Simulation summary

When ordered In0.75Ga0.25Sb0.5As0.5 (P3m1, no. 156) is calculated with vdW-DF, the mean atomic volume is 34 A^3/atom.
When SrAuAs (P-6m2, no. 187) is calculated with r2SCAN meta-GGA, the mean atomic volume is 25 A^3/atom.
When HfTiN2O (I4mm, no. 107) is calculated with HISS+SOC, the mean atomic volume is 15 A^3/atom.
We ran SevenNet-0 (machine-learned potential) on ordered PbGe0.25Sn0.75 (Cmm2, no. 35) and found that its mean atomic volume is 39 A^3/atom.
When Rh2AgIn (P4/mmm) is calculated with SCAN+rVV10, the mean atomic volume is 16 A^3/atom.
We ran r2SCAN meta-GGA on ordered Mo2BSn0.5Ge0.5 (P-6m2, no. 187) and found that its mean atomic volume is 14 A^3/atom.
When chalcopyrite MgGeP2 is calculated with r2SCAN meta-GGA, the mean atomic volume is 22 A^3/atom.
When BaHfN2 (P4/nmm, no. 129) is calculated with r2SCANh, the mean atomic volume is 18 A^3/atom.